Simulation summary

compound	system	theory	remark	result
an O vacancy with added H near the interface of amorphous Al2O3 on amorphous In3GaZn2O8	0.4 Å into the amorphous Al2O3 from interface 2	DFT-r2SCAN	one site in one model; a nearby site is lower; a lower state of another sort isn't counted; includes a wider rearrangement of the stack; a lower structure may be missing; the passivant doesn't stay bonded at the defect; not checked against measurements	binding energy (positive if bound) relative to a free H atom (charge +2 before and after) 1.54 eV
V_O + H near the interface of a-SiO2 on a-InGaZnO4 (model 2)	at a depth of 5.7 Å in amorphous SiO2 from interface 1	DFT-r2SCAN	one site in one model; the passivant doesn't stay bonded at the defect; its depth differs with its charge; not checked against measurements	binding energy (positive if bound) relative to a free H atom (Fermi level at the VBM of amorphous InGaZnO4) 4.36 eV; binding energy (positive if bound) relative to a free H atom (Fermi level at mid-gap of amorphous InGaZnO4) 3.60 eV